First-principles data

| crystal | case | method | remark | ionization potential [eV] |
|---|---|---|---|---|
| tungsten disulfide (WS₂) | isolated sheet, +0.75% biaxial strain in its plane | DFT (LDA) | - | 5.97 |
| Bi1 Sb5 Te9 | isolated sheet, -1% uniaxial strain in its plane, at right angles to a shortest lattice vector | HSE06@PBE | - | 5.24 |
| ordered MoS₁.₅Se₀.₅ | isolated sheet | DFT (PBEsol) | doubtful | 5.57 |
| WMoS4 | sheet, +1.5% biaxial strain in its plane | DFT (PBE) | - | 5.75 |
| ordered AlTe₀.₅Se₀.₅ | isolated sheet | DFT (PBEsol) | doubtful | 5.55 |
| Sb2 Se2 Sn1 Te2 | isolated sheet, +3.2% uniaxial strain along a shortest lattice vector, other dimensions held | RPBE | doubtful | 4.59 |
| Nb1 Re1 S4 | isolated sheet | DFT (PBE) | - | 5.73 |
| SnSe | sheet | HSE03 | doubtful: the k-points may have missed a band edge, or a crossing of bands | 4.34 |
| antimony oxybromide (SbOBr) | isolated sheet, on the lattice of VOBr | DFT (r2SCAN) | - | 6.49 |
| molybdenum disulfide (MoS₂) | isolated sheet | rSCAN | - | 6.16 |
| nickel bromide (NiBr₂) | isolated sheet | DFT (PBE) | - | 6.03 |
| cadmium selenide (CdSe) | isolated sheet | hybrid DFT (HSE06) | - | 5.62 |
| Pb2SSe | sheet, +0.5% biaxial strain in its plane | DFT (LDA) | - | 4.59 |
| antimony telluride (Sb₂Te₃) | isolated sheet, +4% uniaxial strain in its plane, at right angles to a shortest lattice vector, other dimensions held | DFT (LDA) | - | 5.05 |
| Sc2Te3 | sheet | DFT (LDA) | - | 5.39 |
| tungsten diselenide (WSe₂) | isolated sheet | HSEsol | - | 5.58 |
| boron nitride (BN) | isolated sheet, -1.2% uniaxial strain along a shortest lattice vector | DFT (PBE) | - | 5.80 |
| ordered WSe₀.₅Te₁.₅ | isolated sheet, +1.5% uniaxial strain in its plane, at right angles to a shortest lattice vector | HSE06@PBE | doubtful | 4.79 |
| chromium oxybromide (CrOBr) | isolated sheet, +3% biaxial strain in its plane | PBE+U | - | 6.41 |
| P1 Pb1 Te3 | isolated sheet | DFT (r2SCAN) | - | 5.39 |
| BiSbSeTe2 | sheet | hybrid DFT (HSE06) | doubtful | 5.35 |
| CdI2 | sheet | DFT (PBEsol) | - | 6.29 |
| gold(I) chloride (AuCl) | isolated sheet, -0.5% biaxial strain in its plane | DFT (PBE) | - | 5.81 |
| Ga4 S1 Se1 Te2 | isolated sheet, +2% uniaxial strain along a shortest lattice vector, other dimensions held | DFT (LDA) | - | 5.59 |